Simulation summary

Compound & Space group & Case & Theory & Ionization potential (IP) [eV] \\
\hline
BiGaAl2O6 & C2/c & (100) surface, ending in AlO2 over O, from the bulk band edges & DFT-r2SCAN & 6.91 \\
Na$_{3}$NbS$_{4}$ & Fdd2, No. 43 & (010) facet, S-terminated, with S, S and Na beneath, from the bulk band edges & DFT-HSE06 & 6.74 \\